Ni₂Pt₂RhRu₃ [#107] | hybrid DFT (HSE06) | calculated E_gap: 0.00 eV